Computed values

MoNi5 in P-62m, #189; EAM (force field); elastic constant C44 36.05 GPa; Poisson's ratio (Hill average) 0.355; longitudinal speed of sound in a polycrystal 4.819 km/s; transverse speed of sound in a polycrystal 2.287 km/s; elastic Debye temperature 338.2 K
Cu8Ti3 in C2/m, #12; TM; magnetic moment 0.1 μB per atom
Ti3Se4Te2 in P-6m2, #187, with the lattice vectors of Mo3Se4Te2; r²SCAN+D3(BJ); mean distance to the nearest neighbour 2.603 Å; mean distance from the Ti site to its 6 nearest neighbours 2.605 Å
Nb4Ru4CN3 in Pmm2, #25; HSEsol (remark: doubtful: it includes the strain energy of another functional's geometry); energy relative to the I4mm order -3.487 meV/atom
Ti6ZnSn in P4/mmm, #123, uniaxial strain ∥ [001]: -3%, transverse dimensions constant; DFT-LDA; density of states within about 0.4 eV of the Fermi level 1.321 states/eV per atom
WMoRuCo in Pmm2, #25; OFR2; theoretical band gap 0.0 eV
Ge5Si4C in Imm2, +3% biaxial strain in the (001) plane, other dimensions held; GGA-PBEsol; density of states within about 0.2 eV of the Fermi level 0.092 states/eV per atom; energy relative to the unstrained cell 20.87 meV/atom; mean in-plane stress, positive in tension 5.539 GPa
MnFe2PdNi2 in Pmmm, #47; BEEF-vdW; magnetic moment 0.0 μB per atom